Calculations on Mg₂CaGe₂ in P4/nmm, tetragonal with r2SCAN meta-GGA yield a free-carrier plasma frequency of 4.78 eV, a Fermi-surface rms average of vF of 9.25 ×10⁵ m/s, an interconnect figure of merit ρλ of 25.2 ×10⁻¹⁶ Ω m², a minimum plasma frequency of 0.83 eV, a maximum Drude plasma frequency of 5.82 eV and a ρ × λ (best axis) of 17.3 ×10⁻¹⁶ Ω m².

Calculations on ordered Ba₀.₅Ca₀.₅Sn₂ in F4̄3m, cubic with r2SCAN meta-GGA yield a free-carrier plasma frequency of 1.58 eV, a Fermi-surface rms average of vF of 5.55 ×10⁵ m/s and an interconnect figure of merit ρλ of 119 ×10⁻¹⁶ Ω m².

Calculations on Sn₄Zn₄Ba₃ in Immm, orthorhombic with r2SCAN meta-GGA yield a free-carrier plasma frequency of 2.42 eV, a Fermi-surface rms average of vF of 4.92 ×10⁵ m/s, an interconnect figure of merit ρλ of 45.6 ×10⁻¹⁶ Ω m², a minimum plasma frequency of 1.09 eV, a maximum Drude plasma frequency of 2.93 eV and a ρ × λ (best axis) of 31.8 ×10⁻¹⁶ Ω m².

Calculations on Zr2PbC in P63/mmc with r2SCAN meta-GGA yield a free-carrier plasma frequency of 4.89 eV, a Fermi-surface rms average of vF of 6.53 ×10⁵ m/s, an interconnect figure of merit ρλ of 14.1 ×10⁻¹⁶ Ω m², a minimum plasma frequency of 2.74 eV, a maximum Drude plasma frequency of 5.66 eV and a ρ × λ (best axis) of 10.7 ×10⁻¹⁶ Ω m².

Calculations on CaNi5Al7 in Imm2 with r2SCAN meta-GGA yield a free-carrier plasma frequency of 3.39 eV, a Fermi-surface rms average of vF of 3.52 ×10⁵ m/s, an interconnect figure of merit ρλ of 16.5 ×10⁻¹⁶ Ω m², a minimum plasma frequency of 3.04 eV, a maximum Drude plasma frequency of 3.86 eV and a ρ × λ (best axis) of 14.0 ×10⁻¹⁶ Ω m².

With r2SCAN meta-GGA, we obtain for ordered Ti₂In₀.₅Ga₂.₅ in P4/m, tetragonal a free-carrier plasma frequency of 3.31 eV, a Fermi-surface rms average of vF of 3.55 ×10⁵ m/s, an interconnect figure of merit ρλ of 16.9 ×10⁻¹⁶ Ω m², a minimum plasma frequency of 2.77 eV, a maximum Drude plasma frequency of 3.56 eV and a ρ × λ (best axis) of 15.6 ×10⁻¹⁶ Ω m².

Calculations on Ge₂SbTe₄ in C2/m, monoclinic with r2SCAN+rVV10 yield a free-carrier plasma frequency of 2.96 eV, a Fermi-surface rms average of vF of 5.28 ×10⁵ m/s, an interconnect figure of merit ρλ of 31.0 ×10⁻¹⁶ Ω m², a minimum plasma frequency of 2.69 eV, a maximum Drude plasma frequency of 3.25 eV and a ρ × λ (best axis) of 27.2 ×10⁻¹⁶ Ω m².

With r2SCAN+rVV10, we obtain for C₁₆H₄AgCl₄N₈ in I4₁/a, tetragonal a free-carrier plasma frequency of 0.86 eV, a Fermi-surface rms average of vF of 1.59 ×10⁵ m/s, an interconnect figure of merit ρλ of 114 ×10⁻¹⁶ Ω m², a minimum plasma frequency of 0.36 eV, a maximum Drude plasma frequency of 1.40 eV and a ρ × λ (best axis) of 45.1 ×10⁻¹⁶ Ω m².

Calculations on SrMg5Ni2 in Immm with r2SCAN meta-GGA yield a free-carrier plasma frequency of 4.87 eV, a Fermi-surface rms average of vF of 5.62 ×10⁵ m/s, an interconnect figure of merit ρλ of 12.8 ×10⁻¹⁶ Ω m², a minimum plasma frequency of 4.61 eV, a maximum Drude plasma frequency of 5.09 eV and a ρ × λ (best axis) of 11.9 ×10⁻¹⁶ Ω m².

With r2SCAN meta-GGA, we obtain for YNi5Ge2 in Immm a free-carrier plasma frequency of 3.09 eV, a Fermi-surface rms average of vF of 2.87 ×10⁵ m/s, an interconnect figure of merit ρλ of 17.4 ×10⁻¹⁶ Ω m², a minimum plasma frequency of 2.82 eV, a maximum Drude plasma frequency of 3.27 eV and a ρ × λ (best axis) of 15.3 ×10⁻¹⁶ Ω m².

Calculations on CuNi₄Nb in F4̄3m, cubic with r2SCAN meta-GGA yield a free-carrier plasma frequency of 2.39 eV, a Fermi-surface rms average of vF of 2.39 ×10⁵ m/s and an interconnect figure of merit ρλ of 22.0 ×10⁻¹⁶ Ω m².

Calculations on Au₂Sb₃ in R3̄m, rhombohedral with r2SCAN+rVV10 yield a free-carrier plasma frequency of 7.04 eV, a Fermi-surface rms average of vF of 9.45 ×10⁵ m/s, an interconnect figure of merit ρλ of 10.1 ×10⁻¹⁶ Ω m², a minimum plasma frequency of 6.32 eV, a maximum Drude plasma frequency of 7.38 eV and a ρ × λ (best axis) of 9.28 ×10⁻¹⁶ Ω m².

With r2SCAN meta-GGA, we obtain for WCo2RuP4 in P-6m2 a free-carrier plasma frequency of 3.48 eV, a Fermi-surface rms average of vF of 3.78 ×10⁵ m/s, an interconnect figure of merit ρλ of 16.7 ×10⁻¹⁶ Ω m², a minimum plasma frequency of 1.99 eV, a maximum Drude plasma frequency of 4.02 eV and a ρ × λ (best axis) of 12.7 ×10⁻¹⁶ Ω m².

With r2SCAN meta-GGA, we obtain for GaCo₂ScY in Imm2, orthorhombic a free-carrier plasma frequency of 2.21 eV, a Fermi-surface rms average of vF of 2.15 ×10⁵ m/s, an interconnect figure of merit ρλ of 23.8 ×10⁻¹⁶ Ω m², a minimum plasma frequency of 1.61 eV, a maximum Drude plasma frequency of 2.62 eV and a ρ × λ (best axis) of 18.3 ×10⁻¹⁶ Ω m².

With r2SCAN meta-GGA, we obtain for Cd₂BiAg₃O₆ in C2/m, monoclinic a free-carrier plasma frequency of 0.49 eV, a Fermi-surface rms average of vF of 1.93 ×10⁵ m/s, an interconnect figure of merit ρλ of 536 ×10⁻¹⁶ Ω m², a minimum plasma frequency of 0.46 eV, a maximum Drude plasma frequency of 0.53 eV and a ρ × λ (best axis) of 453 ×10⁻¹⁶ Ω m².

With r2SCAN meta-GGA, we obtain for AlMgCa in Pmmn, orthorhombic a free-carrier plasma frequency of 4.12 eV, a Fermi-surface rms average of vF of 6.43 ×10⁵ m/s, an interconnect figure of merit ρλ of 20.5 ×10⁻¹⁶ Ω m², a minimum plasma frequency of 1.57 eV, a maximum Drude plasma frequency of 5.70 eV and a ρ × λ (best axis) of 12.4 ×10⁻¹⁶ Ω m².